First-principles data

Ca2Ga7Mg (P-4m2) / r²SCAN / volume-normalised absorption cross-section of a small spherical particle in water over 400–700 nm: 9.8 μm²/μm³ / volume-normalised absorption cross-section of a small spherical particle in water over 700–1350 nm: 5.1 μm²/μm³
MoNbW (I4mm) / r²SCAN / volume-normalised absorption cross-section of a small spherical particle in water over 400–700 nm: 10 μm²/μm³ / volume-normalised absorption cross-section of a small spherical particle in water over 700–1350 nm: 3.9 μm²/μm³
Ag5Ga5Zn2 (C2/m) / r²SCAN / volume-normalised absorption cross-section of a small spherical particle in water over 400–700 nm: 9.7 μm²/μm³ / volume-normalised absorption cross-section of a small spherical particle in water over 700–1350 nm: 2.3 μm²/μm³
Co3Ti7 (P63mc) / r²SCAN / volume-normalised absorption cross-section of a small spherical particle in water over 400–700 nm: 11 μm²/μm³ / volume-normalised absorption cross-section of a small spherical particle in water over 700–1350 nm: 3.8 μm²/μm³
Rh2GaAl (Pmma) / r²SCAN / volume-normalised absorption cross-section of a small spherical particle in water over 400–700 nm: 16 μm²/μm³ / volume-normalised absorption cross-section of a small spherical particle in water over 700–1350 nm: 7.6 μm²/μm³
Ca2Ga6Ir (C2/m) / r²SCAN / volume-normalised absorption cross-section of a small spherical particle in water over 400–700 nm: 13 μm²/μm³ / volume-normalised absorption cross-section of a small spherical particle in water over 700–1350 nm: 3.7 μm²/μm³
Ba4Ge5Zn3 (P-6m2) / r²SCAN / volume-normalised absorption cross-section of a small spherical particle in water over 400–700 nm: 15 μm²/μm³ / volume-normalised absorption cross-section of a small spherical particle in water over 700–1350 nm: 5.6 μm²/μm³
palladium diselenide (PdSe2) (Pnnm) / r²SCAN / volume-normalised absorption cross-section of a small spherical particle in water over 400–700 nm: 23 μm²/μm³ / volume-normalised absorption cross-section of a small spherical particle in water over 700–1350 nm: 9.8 μm²/μm³
BaGeIrSn2 (I4mm) / r²SCAN / volume-normalised absorption cross-section of a small spherical particle in water over 400–700 nm: 17 μm²/μm³ / volume-normalised absorption cross-section of a small spherical particle in water over 700–1350 nm: 4.9 μm²/μm³
Ga2IrRuSr (I-4m2) / r²SCAN / volume-normalised absorption cross-section of a small spherical particle in water over 400–700 nm: 19 μm²/μm³ / volume-normalised absorption cross-section of a small spherical particle in water over 700–1350 nm: 6.2 μm²/μm³
CrPt4Rh4 (I4/mmm) / r²SCAN / volume-normalised absorption cross-section of a small spherical particle in water over 400–700 nm: 8.6 μm²/μm³ / volume-normalised absorption cross-section of a small spherical particle in water over 700–1350 nm: 2.2 μm²/μm³
Ga2La5Ru3 (I213) / r²SCAN / volume-normalised absorption cross-section of a small spherical particle in water over 400–700 nm: 12 μm²/μm³ / volume-normalised absorption cross-section of a small spherical particle in water over 700–1350 nm: 4.0 μm²/μm³
CaCuZn3 (Cmcm) / r²SCAN / volume-normalised absorption cross-section of a small spherical particle in water over 400–700 nm: 17 μm²/μm³ / volume-normalised absorption cross-section of a small spherical particle in water over 700–1350 nm: 4.0 μm²/μm³
Mg8ZnGa2 (C2/m) / r²SCAN / volume-normalised absorption cross-section of a small spherical particle in water over 400–700 nm: 7.1 μm²/μm³ / volume-normalised absorption cross-section of a small spherical particle in water over 700–1350 nm: 2.5 μm²/μm³
AlC2SeZr4 (P-6m2) / r²SCAN / volume-normalised absorption cross-section of a small spherical particle in water over 400–700 nm: 16 μm²/μm³ / volume-normalised absorption cross-section of a small spherical particle in water over 700–1350 nm: 5.9 μm²/μm³
BaVN3 (Cmcm) / r²SCAN / volume-normalised absorption cross-section of a small spherical particle in water over 400–700 nm: 17 μm²/μm³ / volume-normalised absorption cross-section of a small spherical particle in water over 700–1350 nm: 3.1 μm²/μm³
AgAu4Cu3 (Pmma) / r²SCAN / volume-normalised absorption cross-section of a small spherical particle in water over 400–700 nm: 28 μm²/μm³ / volume-normalised absorption cross-section of a small spherical particle in water over 700–1350 nm: 1.8 μm²/μm³
Ag2S6Sb3 (C2/m) / r²SCAN / volume-normalised absorption cross-section of a small spherical particle in water over 400–700 nm: 6.7 μm²/μm³ / volume-normalised absorption cross-section of a small spherical particle in water over 700–1350 nm: 3.0 μm²/μm³
Y3GaOS (P21/m) / r²SCAN / volume-normalised absorption cross-section of a small spherical particle in water over 400–700 nm: 25 μm²/μm³ / volume-normalised absorption cross-section of a small spherical particle in water over 700–1350 nm: 7.9 μm²/μm³
Pd6Pt2Zr (P42/mnm) / r²SCAN / volume-normalised absorption cross-section of a small spherical particle in water over 400–700 nm: 13 μm²/μm³ / volume-normalised absorption cross-section of a small spherical particle in water over 700–1350 nm: 4.5 μm²/μm³
AlNi2Sc3 (Fd-3m) / r²SCAN / volume-normalised absorption cross-section of a small spherical particle in water over 400–700 nm: 17 μm²/μm³ / volume-normalised absorption cross-section of a small spherical particle in water over 700–1350 nm: 4.4 μm²/μm³
In3IrSr (Imma) / r²SCAN / volume-normalised absorption cross-section of a small spherical particle in water over 400–700 nm: 14 μm²/μm³ / volume-normalised absorption cross-section of a small spherical particle in water over 700–1350 nm: 4.8 μm²/μm³
AsSc2Te (R-3m) / r²SCAN / volume-normalised absorption cross-section of a small spherical particle in water over 400–700 nm: 12 μm²/μm³ / volume-normalised absorption cross-section of a small spherical particle in water over 700–1350 nm: 10 μm²/μm³
Al2AuBa (R3m) / r²SCAN / volume-normalised absorption cross-section of a small spherical particle in water over 400–700 nm: 22 μm²/μm³ / volume-normalised absorption cross-section of a small spherical particle in water over 700–1350 nm: 8.5 μm²/μm³